First-principles data

the arsenic impurity occupying silicon site 4 in plane 4, surrounded by 4 Si, at an amorphous Ti0.50Si0.50 contact on silicon (sample 14) was studied in HSE06 (VASP, unrelaxed), where its dopant segregation energy referenced to the bulk equals -0.275 eV and its electron barrier height shift equals -0.671 eV.
Within PET-MAD (a learned potential, unrelaxed), the Al-doped a-Ti0.33(Si,Ge)0.67/Si0.5Ge0.5 contact (sample 4, dopant on Ge site 3 in plane 3, with 3 Ge and 1 Si neighbors) is found to have a dopant segregation energy referenced to the bulk of -0.496 eV.
Within r²SCAN (VASP, relaxed), P substituting for Si in the amorphous Ti0.50(Si,Ge)0.50 contact film on Si0.5Ge0.5 (site 16 with 3 Ti, 1 Ge and 4 Si neighbors, wide sample 10) is found to have a dopant segregation energy referenced to the bulk of -1.28 eV, an electron barrier height shift of -0.083 eV and a dopant-induced volume change ΔV of -1.48 Å³.
antimony replacing silicon at site 1 (surrounded by 1 Ge and 3 Si) in atomic layer 3 of sample 3 of an amorphous Ti0.33(Si,Ge)0.67 contact on Si0.5Ge0.5 was studied in r²SCAN (VASP, relaxed), where its dopant segregation energy referenced to the bulk equals -0.411 eV, its electron barrier height shift equals -0.751 eV and its dopant-induced volume change ΔV equals 6.41 Å³.
Within HSE06+SOC, interstitial Sn in the amorphous film of an a-Ti0.50Si0.50/Si contact (site 1, 1 Ti and 8 Si neighbors, sample 1) is found to have a dopant segregation energy referenced to the bulk of 0.00125 eV and an electron barrier height shift of -0.00238 eV.
the indium impurity occupying silicon site 1 in plane 3, surrounded by 4 Si, at an amorphous Ti0.33Si0.67 contact on silicon (sample 1) was studied in PET-MAD (a learned potential, unrelaxed), where its dopant segregation energy referenced to the bulk equals 0.0327 eV.
the Se_Si defect at film site 9 of Si/a-Ti0.50Si0.50 interface sample 10 (coordination environment: 5 Ti, 1 Si) was studied in r²SCAN (VASP, relaxed, force limit: 0.01), where its dopant segregation energy referenced to the bulk equals -1.65 eV, its electron barrier height shift equals -0.0216 eV and its dopant-induced volume change ΔV equals 1.76 Å³.
Within r²SCAN (VASP, relaxed, k points: 4), the phosphorus impurity occupying silicon site 1 in plane 4, surrounded by 4 Si, at an amorphous Ti0.33Si0.67 contact on silicon (sample 3) is found to have a dopant segregation energy referenced to the bulk of -0.454 eV, an electron barrier height shift of -0.874 eV and a dopant-induced volume change ΔV of -2.12 Å³.
Within r²SCAN (VASP, relaxed, spin orbit: False), interstitial Sb in the amorphous film of an a-Ti0.50Si0.50/Si contact (site 1, 1 Ti and 8 Si neighbors, sample 1) is found to have a dopant segregation energy referenced to the bulk of -0.398 eV, an electron barrier height shift of 0.000826 eV and a dopant-induced volume change ΔV of 17.6 Å³.
Within r²SCAN (VASP, relaxed), Ga for Ge in plane 1 (site 1, with 1 Ti, 2 Ge and 2 Si as neighbours) at a contact of amorphous Ti0.33(Si,Ge)0.67 on Si0.5Ge0.5, sample 4 is found to have a dopant segregation energy referenced to the bulk of -0.831 eV, an electron barrier height shift of 0.091 eV and a dopant-induced volume change ΔV of -0.105 Å³.
Within HSE06+SOC, As for Si in plane 1 (site 1, with 2 Pt and 2 Si as neighbours) at a contact of amorphous Pt0.50Si0.50 on Si, sample 2 is found to have a dopant segregation energy referenced to the bulk of -0.883 eV and an electron barrier height shift of -0.133 eV.
B for Si in plane 5 (site 1, with 4 Si as neighbours) at a contact of amorphous Ti0.50Si0.50 on Si, sample 13 was studied in r²SCAN (VASP, relaxed, k points: 4), where its dopant segregation energy referenced to the bulk equals -0.38 eV, its electron barrier height shift equals 0.945 eV and its dopant-induced volume change ΔV equals -9.59 Å³.